Calculated properties

r²SCAN run on InIr2O6 [#11] finished: energy lowering from the trial's own spin structure to the most stable one found, whether collinear or non-collinear = 0.0 meV per magnetic atom, non-collinear energy gain ΔE at fixed cell and atomic positions = 0.0 meV per magnetic atom, stabilisation energy of non-collinear magnetic order with respect to the lowest-energy collinear order = 0.0 meV per magnetic atom, noncoplanar energy gain ΔE vs. the lowest collinear or coplanar spin arrangement = 0.0 meV per magnetic atom, E_FM − E_min (minimum over collinear and non-collinear orders) = 4 meV per magnetic atom, magnetization allowing for noncollinear spins = 0.00 T
r²SCAN run on Ag11Mg11Fe3AlO3F39 [#146] finished: energy lowering from the trial's own spin structure to the most stable one found, whether collinear or non-collinear = 20.3 meV per magnetic atom, non-collinear energy gain ΔE at fixed cell and atomic positions = 27.1 meV per magnetic atom, ∠(S_i, S_j) for the closest spins that are neither parallel nor antiparallel = 120 °, stabilisation energy of non-collinear magnetic order with respect to the lowest-energy collinear order = 20.3 meV per magnetic atom, noncoplanar energy gain ΔE vs. the lowest collinear or coplanar spin arrangement = 0.0 meV per magnetic atom, E_FM − E_min (minimum over collinear and non-collinear orders) = 353 meV per magnetic atom